First-principles data

According to HISS, an Ag_In center in zinc blende indium(III) phosphide in F-43m (total spin moment of 1 μB in the -1 charge state and 0 μB in the -2 charge state) (remark: such values missed their lab check) has an emission width at 0 K (electron capture at charge -1) of 0.14 eV and an emission width at 0 K (hole capture at charge -2) of 0.12 eV.

At the r2SCAN level, a Zn atom (bonded to 3 O and 1 H; to 4 O without the defect; 1.80 Å from the defect) at an O vacancy holding two H (charge 0; as two H on metals; the missing O was bonded to 1 In and 3 Zn; nearest metals Zn at 1.9 Å, Zn at 2.0 Å, In at 2.1 Å, Zn at 2.7 Å and Zn at 2.9 Å) in amorphous indium-zinc oxide (1:2 In:Zn) (remark: not checked against measurements; a learned potential made the glass; with the core hole its sign may differ) shows an initial-state Zn 1s binding-energy shift (relative to its element's mean in the defect-free film) of 0.91 eV and an initial-state Zn 1s binding-energy shift (relative to the same atom without the defect) of 0.67 eV.

At the r2SCAN level, an O atom (bonded to 3 In and 1 Zn; 3.37 Å from the defect) at interstitial H (charge -1; as a hydroxyl; nearest metals Ga at 2.4 Å, In at 2.8 Å, Zn at 2.9 Å, Zn at 3.0 Å and Ga at 3.6 Å) in amorphous 3:2:1 indium-gallium-zinc oxide (remark: not checked against measurements; a learned potential made the glass; it may ionize in a larger cell; metals trap two of the electrons, and in HSE06 such forms are almost never as stable as charge +1; includes a lasting rearrangement of the glass; without the cell's charged background, about 0.2 eV higher per unit of positive charge; with the core hole its sign may differ) shows an initial-state O 1s binding-energy shift (relative to its element's mean in the defect-free film) of -0.08 eV and an initial-state O 1s binding-energy shift (relative to the same atom without the defect) of 0.11 eV.

At the harmonic transition-state theory on rev-vdW-DF2 level, the surface reaction Rh(CH2CHCH2)3_ads → Rh(CH2CHCH2)2(CH2CHCH)_ads + H_ads on Rh(111) with 7.6 × 10¹⁴ cm⁻² of preadsorbed CO (supercell area of 1.57 nm²) (remark: this method missed its lab check on clean surfaces' barriers; any barrier to entering the layer is left out; may be too fast, as any rise to the separated fragments isn't counted) shows a log10 of the reaction probability per collision from the gas (300 °C, if the layer doesn't block it) of 0.0.

According to RPBE on r2SCAN geometries, one impact of a neutral 25 eV Ar atom on α-cristobalite SiO2(101) with 4.9 single silanols per nm², after adding 4.9 HCl per nm² (along the surface normal, aiming point 0.1 Å from the uppermost Si atom, trajectory missing Cl 2.3 Å above the top by 1.42 Å and H 0.8 Å above the top by 0.07 Å, 0 K slab) (remark: not checked against measurements; one trajectory, not a mean) has a lasting energy change (of the relaxed slab and whatever left it, at rest, over the untouched slab and the free projectile) of 0.57 eV.

At the rev-vdW-DF2 level, an ordered monolayer of the phosphonic acid C12H27O3P (R-PO(OH)2 → RPO3H* + H*, R = dodecyl, H* on a surface anion) on bare tetragonal SrTiO3(001), SrO-ended (2.2 molecules per nm², 2 per cell) (remark: this kind of calculation missed its lab check; protons moved, so the layer isn't quite the equation's product; includes a rearrangement of the surface) shows a monolayer thickness (from the uncoated surface's top atom to the molecules', not counting H) of 9.3 Å.

According to r2SCAN, a Ga atom (neighbours O at 1.83, 1.86 and 1.92 Å; H at 1.54 Å; nearest metal In at 3.09 Å; 1.54 Å from the defect) at an O vacancy holding two H (charge 0; as two H on metals; the missing O was bonded to 2 Ga and 1 Zn; nearest metals Ga at 1.7 Å, Zn at 2.6 Å, Ga at 2.6 Å, Ga at 3.1 Å and Ga at 3.1 Å) in amorphous 1:2:1 indium-gallium-zinc oxide (remark: not checked against measurements; a learned potential made the glass; includes a lasting rearrangement of the glass; with the core hole its sign may differ) has an initial-state Ga 1s binding-energy shift (relative to its element's mean in the defect-free film) of 0.25 eV and an initial-state Ga 1s binding-energy shift (relative to the same atom without the defect) of 0.25 eV.

According to r2SCAN, polar orthorhombic (Pca21) HfO2 with Y on 3.12% of the cation sites and P on 3.12% of the cation sites (stress-free, single Hf30YPO64 special quasirandom structure, collective polarization reversal through the nonpolar tetragonal intermediate) (remark: not checked against measurements) has an energy of the reversed state relative to the start, with the dopants left in place of 6.5 meV per formula unit and a spontaneous polarization (half the charge switched along c) of 44.7 μC/cm².

According to r2SCAN, SnO2 (P42/mnm) with Br on 1.04% of the O sites (5.7×10²⁰ cm⁻³) (periodic array of neutral dopants, at the undoped r2SCAN lattice, a competing form, site symmetry m) (remark: not checked against measurements) has an energy relative to the preferred form with site symmetry mm2 of -0.02 eV, a mean nearest-neighbor distance of Br of 2.463 Å, a shortest nearest-neighbor distance of Br of 2.415 Å, a longest nearest-neighbor distance of Br of 2.487 Å and a displacement of Br from the lattice site of 0.40 Å.

At the ωB97M-V//r2SCAN+rVV10 level, ZrCl4 adsorbed on GaAs(100)-(2×2), ending in As-S pairs (coverage 0.78 per nm², intact) (remark: not checked against measurements) shows an adsorption energy (negative if bound) of -1.08 eV.

At the HSE06 level, the (V_O + Ca_Ga) complex in β-gallium(III) oxide in C2/m (CN(Ga site) = 4 O at 1.84 Å on average, CN(O site) = 3 Ga at 1.91 Å on average, total moment 1 μ_B in the +2 charge state and 0 μ_B in the +1 charge state, using the metastable structure of the +1 charge state) (remark: such energies were too low in their lab check) shows a vertical emission energy if radiative (electron capture at charge +2) of 2.30 eV.

According to PBEsol + Landauer transport, Sc at the Σ3 symmetric tilt GB (coherent twin, plane (112), axis [1-10]) in bcc Mo (substitutional at Mo site, 8.22 solute atoms/nm²) (remark: the same calculation in r2SCAN missed its lab check on pure metals' clean boundaries; the solute hardly binds there; the solute's site lies off the boundary plane; the solute changed the boundary's structure; may not be converged) has a specific resistance added to the clean boundary's of 0.372 fΩ m², a specific resistance of 1.02 fΩ m², a mean electron reflection probability of 55.9 % and a Landauer conductance per area of 0.5475 ×10¹⁵ S/m².

According to r2SCAN, the (Ta_Hf + Ba_Hf) complex in monoclinic hafnia (total spin moment of 0 μB in the +1 charge state and 1 μB in the 0 charge state) (remark: one charge is never the lowest (negative U)) has a mass-weighted displacement ΔQ between the charge states (+1/0) of 4.91 amu^½ Å and a largest displacement of an atom between the charge states (+1/0) of 0.46 Å.

At the r2SCAN level, an O atom (bonded to 1 In and 2 Zn; 2.04 Å from the defect) at an O vacancy (charge +2; the missing O was bonded to 1 In and 3 Zn; nearest metals Zn at 2.0 Å, Zn at 2.5 Å, In at 2.5 Å, Zn at 2.9 Å and Zn at 3.2 Å) in amorphous InGaZnO4 of low density (4.75 g/cm³) (remark: not checked against measurements; a learned potential made the glass; without the cell's charged background, about 0.2 eV higher per unit of positive charge; with the core hole its sign may differ) shows an initial-state O 1s binding-energy shift (relative to its element's mean in the defect-free film) of 0.13 eV and an initial-state O 1s binding-energy shift (relative to the same atom without the defect) of 0.21 eV.

According to G0W0@ωB97X-D3(BJ)//ωB97X-D3(BJ), gaseous BH(NMe2)2 (name: bis(dimethylamino)borane) has a binding energy of occupied level 7 (counted from the highest, with levels of like energy grouped) of 14.0 eV, a binding energy of occupied level 8 (counted from the highest, with levels of like energy grouped) of 14.8 eV, a binding energy of occupied level 9 (counted from the highest, with levels of like energy grouped) of 15.5 eV, a binding energy of occupied level 10 (counted from the highest, with levels of like energy grouped) of 16.0 eV and a binding energy of occupied level 11 (counted from the highest, with levels of like energy grouped) of 17.4 eV.

According to ωB97M-V//ωB97X-D3(BJ), gaseous Hf(OMe)2(OSiMe3) (name: dimethoxo(trimethylsiloxo)hafnium) (remark: not checked against measurements) has an adiabatic electron affinity of 0.46 eV.

At the DD-r2SCAN level, the (C_i + B_Si) complex in 4H-silicon carbide (most favourable atomic arrangement for each defect charge) (remark: not checked against measurements) shows a lowest principal value of the elastic dipole (positive if it expands the crystal) (charge 0) of -6.0 eV, a middle principal value of the elastic dipole (positive if it expands the crystal) (charge 0) of -4.1 eV and a highest principal value of the elastic dipole (positive if it expands the crystal) (charge 0) of 22.9 eV.

At the HSE06 band edges on the r2SCAN+rVV10 line-up level, a polar Pca2_1 ZrO2(001) slab between the (110) faces of two molybdenum electrodes shorted together (8 cation planes thick, bcc Mo strained to fit the film, abrupt single-domain model, polarization counted from cubic fluorite, with 1/2 O removed and 1/2 F added for each outermost cation at its top interface, polarized away from the top interface) (remark: this method missed its lab check) shows an electron barrier (interface that the polarization points away from) of 1.80 eV, an electron barrier (interface that the polarization points toward) of 1.84 eV, a hole barrier (interface that the polarization points away from) of 3.75 eV and a hole barrier (interface that the polarization points toward) of 3.72 eV.

According to r2SCAN, an O atom (bonded to 2 In and 1 Ga; 2.70 Å from the defect) at interstitial H (charge -1; as a hydroxyl; nearest metals Ga at 2.4 Å, Ga at 2.5 Å, Ga at 2.7 Å, Ga at 2.8 Å and In at 3.2 Å) in amorphous indium-gallium oxide (1:2 In:Ga) (remark: such values missed their lab check; a learned potential made the glass; it may ionize in a larger cell; metals trap two of the electrons, and in HSE06 such forms are almost never as stable as charge +1) has a quadrupole coupling C_Q of ¹⁷O of 4.57 MHz and a field-gradient asymmetry η of 0.86.

At the rev-vdW-DF2 level, an ordered monolayer of the carboxylic acid C12H24O3 (R-COOH → RCOO* + H*, R = 11-hydroxyundecyl, H* on a surface anion) on bare SnO2(110) in the rutile structure (4.66 molecules/nm², 2 per cell) (remark: sensitive to the slab's thickness; not every molecule is bonded to the surface; protons moved, so the layer isn't quite the equation's product) shows a number of gauche bonds in the tails of 0 per cell, a mean number of bonds to the surface of 1 per molecule and a mean bond length from the molecule's O to the surface's Sn of 2.17 Å.

At the LAK on r2SCAN geometries level, an In atom (bonded to 5 O; 2.76 Å from the defect) at an O vacancy holding two H (charge 0; as two H on metals; the missing O was bonded to 4 In; nearest metals In at 1.9 Å, In at 2.1 Å, In at 2.4 Å, In at 2.6 Å and In at 3.4 Å) in amorphous In-Zn oxide (In:Zn = 2:1) (remark: such values missed their lab check, which had only other elements; a learned potential made the glass) shows a quadrupole coupling C_Q of ¹¹⁵In of -197 MHz.

According to r2SCAN ΔSCF on HSE06 geometries, a Zn atom (bonded to 1 N at 1.90 Å and 3 O at 1.96 to 2.18 Å; bonded to the added N; 0.1 Å into the amorphous Al2O3 from the interface) at an O vacancy with 2 N in place of 2 O beside it (charge 0; 0.7 Å into the amorphous Al2O3 from the interface) in a stack of a-Al2O3-coated a-InGaZn4O7 (remark: atoms' shifts narrowly missed their lab check; one small model of the interface; includes a wider rearrangement of the stack; atoms move off their sites; includes this model's interface dipole) has a core-level Zn 2p binding-energy shift (relative to the mean line inside the amorphous InGaZn4O7 without the defect) of 0.45 eV.

According to r2SCAN+rVV10, the band of the antisymmetric N-H stretch of weakly hydrogen-bonded NH2 bonded to Si (one mode per cell) at the reacting site before the step N-H* + SiCl4 → N-SiCl3* + HCl on β-Si3N4(0001) covered with NH2 (6.0 nm⁻²) and NH (6.0 nm⁻²) (1.5 nm² surface cell) (remark: such values missed their lab check in r2SCAN+rVV10; rough for a hydrogen-bonded group) has an anharmonic wavenumber (Morse estimate) of 3442 cm-1.

At the PBE0-D3(BJ)//ωB97X-D3(BJ) level, gaseous Pt(NH2)4F2 (remark: spin-contaminated) shows an energy of the triplet relative to the singlet of 19.3 kJ/mol.

According to RPBE on rescaled r2SCAN geometries, an added oxygen atom in amorphous TaC (not ZPE-corrected, lowest-energy site of one cell, surrounding Ta atoms at 2.02, 2.02 and 2.06 Å) (remark: not checked against measurements; a site's energy may be too low, if the glass itself settled; a most stable site has a host atom moved to another place, and a lower one may have been missed; a learned potential made the glass) has a solution energy at the most stable site (per atom, from triplet O2 gas) of -3.29 eV.

According to PBEsol ΔSCF on r2SCAN+rVV10 geometries, an F atom (bonded to C; one of 2 alike) of intact adsorbed CF2 on Ru(0001), with a full layer of H in fcc hollows (coverage 0.99 per nm²) (remark: its lab check passed, but had no case like this; at best metastable, as a reacted form is lower; a bond of the surface opens) has a core-level F 1s binding energy (from the Fermi level, calibrated to one measured line) of 685.84 eV.

According to DD-PBE0 on HSE06 geometries, the (Li_Al + B_Al) complex in w-aluminum nitride (charge -1, spin 1/2, about C1 symmetry, nucleus: B with 4 N at 1.60 to 1.67 Å, part of the defect, 1.6 Å from the atom with the most spin) has an isotropic ¹¹B hyperfine coupling a of -22.5 MHz, an axial ¹¹B hyperfine coupling b (A∥ = a + 2b) of 2.52 MHz, a quadrupole coupling eQVzz/h of ¹¹B of 0.33 MHz and a net spin on the atom (in its Voronoi cell) of -0.013 electrons.

According to r2SCAN with half a core hole, an O atom (neighbours Ga at 1.92 Å (which has 5 O), Zn at 1.93 Å (4 O), Zn at 1.95 Å (4 O), Zn at 2.39 Å (5 O)) in amorphous gallium-zinc oxide (1:2 Ga:Zn) (quenched structure 1, no defects, broadening of 1 eV, energy axis shifted so the ZnO peak matches experiment) (remark: not checked against measurements; a learned potential made the glass) has a peak cross-section of the O K-edge absorption (1st of 3 peaks) of 1.17 Mb, a peak cross-section of the O K-edge absorption (2nd of 3 peaks) of 0.64 Mb and a peak cross-section of the O K-edge absorption (3rd of 3 peaks) of 0.51 Mb.

According to ωB97M-V/SMD//B3LYP-D4, the intermediate of the aqueous SiF3-OSiH3 + OH⁻ reaction (Si–O cleavage, SiO2 cluster model) (no further explicit waters, etchant at 1 mol/L, associative path; at this point: adduct) has a Si-O Wiberg bond order (bond to the leaving group) of 0.67, an intrinsic atomic orbital charge on the central Si of 2.00 e and an intrinsic atomic orbital charge on the leaving O of -1.03 e.

According to r2SCAN+rVV10, a substrate-free ZrO2 film 6 cation layers thick, cut parallel to the (101) plane of the tetragonal P42/nmc crystal (indices based on a 3.6 × 3.6 × 5.2 Å unit cell, no adsorbates, 1 Zn_Zr + 1 V_O per 45 Å² cell, dopants at the slab center) (remark: not checked against measurements; the doped film is only metastable) has a mean effective coordination number of Zn of 5.1, a mean bond length of Zn of 2.141 Å, a mean Bader charge of Zn of 1.38 e, a shortest distance from Zn to O vacancy of 4.18 Å and a mean change in the bond vectors far from the dopants of 0.14 Å.

At the ωB97X-D3(BJ) level, gaseous InBr shows a dipole moment of 3.44 D.

At the DD-PBE0 on HSE06 geometries level, Cl on O's site next to interstitial H in monoclinic ZrO2 in P21/c (charge -1, spin 1/2, on the O site with 3 Zr at a mean 2.09 Å, about C1 symmetry, nucleus: Zr with 7 O at 2.05 to 2.28 Å, 3.17 Å from the atom with the most spin) (remark: hardly checked against measurements for such a metal; the orbital term is left out, and may be large; the isotropic part lacks core polarization) shows an axial ⁹¹Zr hyperfine coupling b (A∥ = a + 2b) of -4.55 MHz.